First-principles data

## RaTa2O6 (Pbam, No. 55)
r2SCAN results
theoretical minimum direct band gap: 3.96 eV
theoretical SOC-corrected band gap: 3.30 eV

## C6H7NO6S2 (P-1)
HSE06 results
theoretical VBM–CBM gap: 4.97 eV